Computed values

According to hybrid DFT (HSE06), a Ru dopant on a Ge site in zinc-blende GeSi [F-43m, cubic] (remark: unreliable, as a larger cell changes the relaxation energy greatly) has an average vibrational quantum for hole capture by a center of charge -1 of 31 meV. According to DD-RSH-CAM, Pt on Ga's site in zinc-blende GaAs [F-43m] (remark: unreliable, as a larger cell changes the relaxation energy greatly) has an avg. phonon energy (e⁻ capture at q = 0) of 20 meV. According to hybrid DFT (HSE06), a C dopant on an Al site in aluminum antimonide (AlSb) [F-43m, cubic] (remark: unreliable, as a larger cell changes the relaxation energy greatly; this method missed its lab check on levels) has an avg. phonon energy (e⁻ capture at q = +1) of 32 meV. According to r²SCAN with HSE06 band edges, interstitial C in diamond-cubic Ge [Fd-3m] (remark: an unsure finite-size correction; a lower state may be missing; a charge may not be stable; unreliable, as a larger cell changes the relaxation energy greatly; this method missed its lab check on levels) has an avg. phonon energy (e⁻ capture at q = +1) of 27 meV.